Th2CI3 in C2/m / r2SCAN+D4 (remark: the magnetic order is undecided) / largest atomic moment 0.03 μB / magnetisation 0.01 T / size of the spin polarisation at Fermi level 28 %
Al2Co3B2 in Cmmm, (061) slab / r²SCAN / work function 4.81 eV
V16CoMg3O36 in I4 / r2SCAN+U / bulk modulus 81 GPa
Zn2CdMgO4 in I-42m / G0W0@r2SCAN (with r2SCAN's spin-orbit coupling added) / calculated least direct gap by G0W0 with spin-orbit coupling 2.89 eV / calculated excess of the least direct gap over the band gap by G0W0 with spin-orbit coupling 0.00 eV
Ru4MnTa3 in P4/mmm, (100) slab / r²SCAN (remark: on the TaMnRu2 side of (100), O next to Ta, H to Mn, Ru and Ta) / energy of H2O's fragments side by side in r2SCAN -2.30 eV
Y4Ca3S8 in R-3m / r²SCAN / density 3.47 g/cm³ / energy above competing phases 15 meV/atom / cohesive energy 5.49 eV/atom / states at Fermi level 0.24 per eV per atom
zinc-blende ZnSe in F-43m, (110) slab / r²SCAN / surface energy 0.43 J/m² [expt.: surface energy 0.6 J/m² ((110) face, fracture energy, fracture experiments)]
Zn2CdMg2S5 in P1 / r²SCAN / binding energy of a hydrogen-like donor 62.8 meV / orbital radius of a hydrogen-like donor 15.0 Å / static permittivity that screens a point charge 7.7
Rh3Pr2Ge in R-3m, (01-15) slab / r²SCAN / surface energy 1.37 J/m²
spinel MgLu2S4 / r2SCAN+rVV10 / shear modulus 28 GPa / Young's modulus 75 GPa
OsAl in Pm-3m, (211) surface / r²SCAN / work function 4.98 eV
Cd3SiO5 in P4/nmm / G0W0@r2SCAN / calculated band gap by G0W0 2.90 eV
Ti3GaN2 in P63/mmc / GGA-PBEsol / formation energy -1.53 eV per atom
Al2Zn3Se6 in R3 / r2SCAN+rVV10 / bulk modulus 49 GPa
Ag2HgSiSe4 in I-42m, start: HSE06 / GW (G0W0@HSE06) / calculated band gap 1.21 eV
InAg6 in R-3 / r²SCAN / density 9.99 g/cm³ / energy above competing phases 48 meV/atom / cohesive energy 2.78 eV/atom / states at Fermi level 0.29 per eV per atom
In4Sc2O9 in P-3c1 / r2SCAN+U / net magnetic moment 0.00 μB per atom
Zn2K4Cs2O5 in C2/m / QSGW / calculated band gap 5.53 eV
PdSr2 in Pnma, (001) slab / r²SCAN / work function 2.48 eV
Zn7Mg8GeSi16As32 in I-4 / r2SCANh / net magnetic moment 0.00 μB per atom
Ru3NiGd2 in R-3m / r²SCAN / elongation of the equilibrium shape 1 / flatness of the equilibrium shape 1.08 / mean surface energy of the equilibrium shape 1.876 J/m² / formation energy of a 5 nm particle -0.044 eV per atom / sphericity of the equilibrium shape 0.98
ordered Mg0.75Cd0.25S in P-43m / r2SCAN+rVV10 / depth of the self-trapped hole's level 1.13 eV / hole self-trapping energy 0.09 eV
ZrSc5N4 in C2/m / r2SCAN+rVV10 / shear modulus 110 GPa / Young's modulus 267 GPa
GaTcSi in P4/nmm / HSE / calculated least direct gap 1.39 eV / calculated band gap with spin-orbit coupling 1.09 eV